{"compound": "W(110) without adsorbates", "system": "one impact of a neutral 5 eV H atom, perpendicular impact, aimed 0.87 Å laterally from a surface W atom at the very top and 0.84 Å from a deeper W atom 2.1 Å beneath the top, 0 K slab", "method": "r2SCAN molecular dynamics", "remark": "one trajectory, not a mean; leaves out the loss to the electrons, which may be larger", "maximum depth d_max of H below the topmost host atom (negative above it) [Å]": -0.40, "distance of closest approach between the projectile and any W atom [Å]": 1.23, "highest single-atom tungsten recoil energy in the target [eV]": 0.05}
{"compound": "bare α-quartz SiO2(0001), closed by siloxane bridges", "system": "one impact of a neutral 25 eV H atom, incident along the normal, aimed at a point 0.1 Å from the highest Si atom, on a line that passes 1.57 Å from O at the top and 1.51 Å from O 0.1 Å below the top, slab at 0 K", "method": "r2SCAN molecular dynamics", "remark": "the pseudopotentials make the closest collision's repulsion too low; one trajectory, not a mean", "maximum depth d_max of H below the topmost host atom (negative above it) [Å]": -0.06, "distance of closest approach between the projectile and any O atom [Å]": 1.42, "distance of closest approach between the projectile and any Si atom [Å]": 0.71, "highest single-atom silicon recoil energy in the target [eV]": 2.45, "highest single-atom oxygen recoil energy in the target [eV]": 1.07}
{"compound": "β-Si₃N₄(0001), bare and reconstructed", "system": "one impact of a neutral 5 eV H atom, normal incidence, impact line 1.78 Å from a N atom 0.8 Å below the top and 0.46 Å from a Si atom 1.9 Å below the top, slab at 0 K", "method": "RPBE molecular dynamics", "remark": "not checked against measurements; one trajectory, not a mean", "maximum depth d_max of H below the topmost host atom (negative above it) [Å]": 1.00, "peak recoil energy among slab atoms [eV]": 0.20}